| compound | space group | functional | result |
|---|---|---|---|
| RuBrCl5 | C2/c, #15 | r²SCAN+rVV10 | valence band DOS mass 5.5 m_0; effective DOS Nv (T = 300 K) 3.2e+20 cm⁻³; valence-band separation Ev1 − Ev2 within the VBM spin channel 0.00 eV |
| Cu2C4N2H3SCl | P-1, #2 | r²SCAN+rVV10 | valence band DOS mass 8.3 m_0; effective DOS Nv (T = 300 K) 6e+20 cm⁻³; energy separation between the two highest valence bands 0.01 eV |
| CaZn(TeO3)2 | C2/c | r²SCAN+rVV10 | valence band DOS mass 7.4 m_0; effective DOS Nv (T = 300 K) 5.1e+20 cm⁻³; energy separation between the two highest valence bands 0.02 eV |
| LuInI6 | C2 | r²SCAN+rVV10 | valence band DOS mass 1.7 m_0; effective DOS Nv (T = 300 K) 5.6e+19 cm⁻³; energy separation between the two highest valence bands 0.02 eV |